First-principles data

According to r²SCAN, the 17 O atoms (those within 4 Å of the defect) at an O vacancy with one H 3.7 Å away (charge -1; as H on metal; the missing O was bonded to 1 In, 1 Ga and 2 Zn; the metals nearest to the vacant site are Zn at 1.6 Å, In at 2.0 Å, In at 2.2 Å, Zn at 2.3 Å and Ga at 3.0 Å) in amorphous In-Ga-Zn oxide (In:Ga:Zn = 4:2:3) (remark: not checked against measurements; a learned potential made the glass; it may ionize in a larger cell; metals trap two of the electrons, and in HSE06 such forms are almost never as stable as charge +1; without the cell's charged background, about 0.2 eV higher per unit of positive charge) has a mean O 1s binding energy shift in the initial-state approximation, relative to the same atoms without the defect of -0.11 eV. According to r²SCAN, the 12 O atoms (those within 4 Å of the defect) at an O vacancy (charge +2; the missing O was bonded to 3 In; nearest metals In at 2.3 Å, In at 2.3 Å, In at 2.6 Å, In at 3.0 Å and In at 3.5 Å) in non-crystalline In2O3 (remark: not checked against measurements; a learned potential made the glass; includes a lasting rearrangement of the glass; without the cell's charged background, about 0.2 eV higher per unit of positive charge) has a mean O 1s binding energy shift in the initial-state approximation, relative to the same atoms without the defect of 0.13 eV. At the r²SCAN level, the 19 O atoms (those within 4 Å of the defect) at an O vacancy with one H 4.0 Å away (charge -1; as H on metal; the missing O was bonded to 4 Zn; the metals nearest to the vacant site are In at 1.9 Å, Zn at 2.0 Å, Zn at 2.0 Å, Zn at 2.0 Å and In at 3.2 Å) in amorphous ternary oxide containing indium and zinc in a mole ratio of 1 to 5 (remark: not checked against measurements; a learned potential made the glass; it may ionize in a larger cell; metals trap two of the electrons, and in HSE06 such forms are almost never as stable as charge +1; without the cell's charged background, about 0.2 eV higher per unit of positive charge) shows a mean O 1s binding energy shift in the initial-state approximation, relative to the same atoms without the defect of -0.06 eV. At the r²SCAN level, the 10 O atoms (those within 4 Å of the defect) at an O vacancy (charge +2; the missing O was bonded to 1 In and 3 Ga; nearest metals Ga at 1.8 Å, Ga at 2.3 Å, In at 2.8 Å, Ga at 3.2 Å and Ga at 3.5 Å) in amorphous In-Ga oxide (In:Ga = 1:2) (remark: not checked against measurements; a learned potential made the glass; without the cell's charged background, about 0.2 eV higher per unit of positive charge) shows a mean O 1s binding energy shift in the initial-state approximation, relative to the same atoms without the defect of -0.07 eV. According to r²SCAN, the 13 O atoms (those within 4 Å of the defect) at interstitial H (charge -1; as H on metal; nearest metals Zn at 1.7 Å, Zn at 1.8 Å, In at 2.9 Å, Zn at 3.0 Å and Zn at 3.2 Å) in amorphous ternary oxide containing indium and zinc in a mole ratio of 1 to 2 (remark: not checked against measurements; a learned potential made the glass; usually not the lowest form at this charge; without the cell's charged background, about 0.2 eV higher per unit of positive charge) has a mean O 1s binding energy shift in the initial-state approximation, relative to the same atoms without the defect of -0.17 eV. According to r²SCAN, the 13 non-hydroxyl O atoms (those within 4 Å of the defect) at interstitial H (charge -1; as a hydroxyl; nearest metals Zn at 2.4 Å, Zn at 2.4 Å, Zn at 2.4 Å, Ga at 2.6 Å and In at 2.7 Å) in a-InGaZnO (In:Ga:Zn = 5:1:6) (remark: not checked against measurements; a learned potential made the glass; it may ionize in a larger cell; metals trap two of the electrons, and in HSE06 such forms are almost never as stable as charge +1; includes a lasting rearrangement of the glass; without the cell's charged background, about 0.2 eV higher per unit of positive charge) has a mean O 1s binding energy shift in the initial-state approximation, relative to the same atoms without the defect of -0.02 eV. According to r²SCAN, the 13 O atoms (those within 4 Å of the defect) at an O vacancy (charge 0; the missing O was bonded to 2 In and 1 Zn; nearest metals Zn at 1.2 Å, In at 1.9 Å, In at 2.1 Å, Zn at 3.2 Å and Zn at 3.4 Å) in amorphous ternary oxide containing indium and zinc in a mole ratio of 1 to 3 (remark: not checked against measurements; a learned potential made the glass) has a mean O 1s binding energy shift in the initial-state approximation, relative to the same atoms without the defect of 0.12 eV. At the r²SCAN level, the 12 O atoms (those within 4 Å of the defect) at an O vacancy (charge +2; the missing O was bonded to 1 In and 2 Ga; nearest metals Ga at 2.6 Å, In at 2.7 Å, In at 2.9 Å, Ga at 2.9 Å and Ga at 3.5 Å) in amorphous ternary oxide containing indium and gallium in a mole ratio of 2 to 1 (remark: not checked against measurements; a learned potential made the glass; includes a lasting rearrangement of the glass; without the cell's charged background, about 0.2 eV higher per unit of positive charge) shows a mean O 1s binding energy shift in the initial-state approximation, relative to the same atoms without the defect of -0.15 eV. At the r²SCAN level, the 11 O atoms (those within 4 Å of the defect) at an O vacancy (charge 0; the missing O was bonded to 1 In, 1 Ga and 2 Zn; nearest metals Ga at 1.6 Å, Zn at 1.7 Å, In at 2.1 Å, Zn at 2.6 Å and Ga at 3.3 Å) in amorphous In-Ga-Zn oxide (In:Ga:Zn = 1:1:4) (remark: not checked against measurements; a learned potential made the glass) shows a mean O 1s binding energy shift in the initial-state approximation, relative to the same atoms without the defect of 0.02 eV.